r2SCAN+rVV10 run on Hf(CN2)2 [C2/c] finished: formation energy from the elements = -0.62 eV per atom